First-principles data

formula; space group; theory; remark; alloy formation enthalpy from the Pmmn parent compounds InOCl and AlOCl [meV per atom]
AlInO₂Cl₂; #25; r²SCAN+D4; doubtful: it includes the strain energy of another functional's geometry; 96.26
Al₃InO₄Cl₄; #42; DFT-LDA; -; 35.58